Computed values

According to DFT-HSE06, Au3KLiNaP2 (#160) has a calculated minimum direct band gap of 0.937 eV and a median optical transition energy E<sub>med</sub> of 2.361 eV.